First-principles data

- ordered W0.5Mo0.5N [P63/mmc], uniaxial strain ∥ [1-100]: +1%: SCAN theoretical electronic band gap 0.00 eV
- AlVO3 [R-3], biaxial ε∥ = -1.5%, (0001) plane: MACE-MPA-0 (machine-learned potential) volume per atom 9.5 Å³ per atom